## SnSi2S6 [C2/c]
strained cells' stresses (r2SCAN+rVV10) results
longitudinal modulus used as AMSET input: 55 GPa

## BiBO3 [P21/c]
strained cells' stresses (r2SCAN) results
longitudinal modulus used as AMSET input: 107 GPa

## Li2Sn2Se3 [C2/m]
strained cells' stresses (r2SCAN+rVV10) results
longitudinal modulus used as AMSET input: 52 GPa

## CaGeTe2 [Pm]
strained cells' stresses (r2SCAN) results
longitudinal modulus used as AMSET input: 57 GPa

## BaCu2GeS4 [P3121]
strained cells' stresses (r2SCAN) results
longitudinal modulus used as AMSET input: 110 GPa

## Sc3InS6 [C2/c], temperature: 600, bands: hse06, carriers: holes, doping: 19
strained cells' stresses (r2SCAN+rVV10) results
longitudinal modulus used as AMSET input: 108 GPa

## sulvanite copper niobium selenide [P-43m], temperature: 600, bands: hse06, carriers: holes, doping: 19
strained cells' stresses (r2SCAN+rVV10) results
longitudinal modulus used as AMSET input: 77 GPa

## Ag3CuIn4Te8 [P-4]
strained cells' stresses (r2SCAN+rVV10) results
longitudinal modulus used as AMSET input: 67 GPa

## CdZn4Se5 [I-4], temperature: 900, bands: hse06, carriers: electrons, doping: 19
strained cells' stresses (r2SCAN) results
longitudinal modulus used as AMSET input: 97 GPa

## Na2CuAs [Cmcm]
strained cells' stresses (r2SCAN+rVV10) results
longitudinal modulus used as AMSET input: 65 GPa

## Bi3Mo2AsO12 [P1]
strained cells' stresses (r2SCAN) results
longitudinal modulus used as AMSET input: 97 GPa

## AgIn2PSe2 [I-4m2]
strained cells' stresses (r2SCAN+rVV10) results
longitudinal modulus used as AMSET input: 81 GPa

## MgBeSi2P4 [I-4]
strained cells' stresses (r2SCAN+rVV10) results
longitudinal modulus used as AMSET input: 158 GPa

## BaTeS3 [Pnma]
strained cells' stresses (r2SCAN) results
longitudinal modulus used as AMSET input: 47 GPa

## gamma-calcium orthogermanate
strained cells' stresses (r2SCAN) results
longitudinal modulus used as AMSET input: 157 GPa

## Cu2SiTe3 [Cc]
strained cells' stresses (r2SCAN+rVV10) results
longitudinal modulus used as AMSET input: 100 GPa

## AgCuCdSiS4 [I-4]
strained cells' stresses (r2SCAN) results
longitudinal modulus used as AMSET input: 104 GPa

## chalcopyrite MgSiP2 [I-42d]
strained cells' stresses (r2SCAN) results
longitudinal modulus used as AMSET input: 129 GPa

## Mg3TeSe2 [Cmc21], temperature: 600, bands: hse06, carriers: holes, doping: 19
strained cells' stresses (r2SCAN+rVV10) results
longitudinal modulus used as AMSET input: 67 GPa

## LiSi2N3 [Cmc21]
strained cells' stresses (r2SCAN) results
longitudinal modulus used as AMSET input: 351 GPa

## columbite magnesium niobate
strained cells' stresses (r2SCAN) results
longitudinal modulus used as AMSET input: 251 GPa

## MgB4 (magnesium tetraboride) [Pnma], temperature: 900, bands: hse06, carriers: electrons, doping: 19
strained cells' stresses (r2SCAN) results
longitudinal modulus used as AMSET input: 324 GPa

## Cu2BeGeS4 [I-42m]
strained cells' stresses (r2SCAN) results
longitudinal modulus used as AMSET input: 147 GPa

## Sr3Ga2P4 [C2/c]
strained cells' stresses (r2SCAN+rVV10) results
longitudinal modulus used as AMSET input: 100 GPa